{"formula": "H4SeY2", "sg": "No. 166", "case": "on the lattice of Y2SH4", "xc": "HSEsol", "remark": "without LO-TO splitting", "ω_max(Γ) [cm-1]": 1308}
{"formula": "Ni5Pd", "sg": "No. 65", "xc": "MACE-MPA-0 (machine-learned potential)", "remark": "without LO-TO splitting", "ω_max(Γ) [cm-1]": 247}
{"formula": "niobium gallium carbide MAX phase", "sg": "No. 194", "case": "-1.2% biaxial strain in the (11-20) plane", "xc": "PET-MAD-S 1.6 (machine-learned potential)", "remark": "without LO-TO splitting", "ω_max(Γ) [cm-1]": 623}
{"formula": "FeB-type HfSi", "sg": "Pnma", "case": "+1.5% biaxial strain in the (100) plane, other dimensions held", "xc": "MACE-MPA-0 (machine-learned potential)", "remark": "without LO-TO splitting", "ω_max(Γ) [cm-1]": 326}